{"formula": "Ru2SrP2", "sg": "I4/mmm, No. 139", "xc": "DFT-LDA", "density of states within about 0.4 eV of the Fermi energy [states/eV per atom]": 0.340}
{"formula": "PtBa2", "sg": "R-3m, No. 166", "xc": "HISS", "density of states within about 0.4 eV of the Fermi energy [states/eV per atom]": 0.529}